Simulation summary

Sr4NiO5 [P4/m]; r2SCAN+U; net moment: 0.0 μB per atom
As3S6Sc [P2_1/c]; r2SCAN+rVV10; net moment: 0.0 μB per atom
Fe3CoSi4 [R3], double counting: fixed, bands: r2scan, kelvin: 600; r2SCAN+DMFT at 600 K with a fixed double counting; magnetic ions' share of the states at the poorer edge of the gap by DMFT, taken as 0 if there is no gap or a wide band sets it: 0.00 %
FLiMnMoO4 [Cc]; r2SCAN+U; largest atomic moment: 4.18 μB; magnetisation: 0.00 T; lead of parallel spins over the best other order: -17 meV per magnetic atom
GeMnO4 [Pmma]; DFT (r2SCAN); net moment: 0.0 μB per atom
O6Ta2Zr [P2_1/c]; hybrid DFT (HSE06); volume: 12 Å³ per atom
O6Rh2SnZn [P-3m1]; r2SCAN+rVV10; energy of formation: -1.2 eV per atom
F8MgMo [P-3]; r2SCAN+rVV10; volume: 13 Å³ per atom